Simulation summary

crystal, space group, theory, Debye temperature from elastic constants [K]
LiCdN, P2_1/c, SevenNet-l3i5+D3(BJ) (machine-learned potential), 277.3